Calculated properties

We ran r²SCAN+DMFT at 600 K with a fixed double counting, paramagnetic on tetragonal Cr2CuO4 (I41/amd) (double counting: fixed, kelvin: 600) and found that its paramagnet's largest lasting local moment along one axis by DMFT is 2.90 μB.
We ran r²SCAN+DMFT at 600 K, paramagnetic on Cr2FeS4 (C2/m) (double counting: following, kelvin: 600) and found that its paramagnet's largest lasting local moment along one axis by DMFT is 3.65 μB and its largest instantaneous local moment along one axis by DMFT is 3.71 μB.